- ZnTl$_{2}$CdF$_{6}$ (#123), at 3 GPa: DFT (PBEsol) cell volume per atom 15 Å3/atom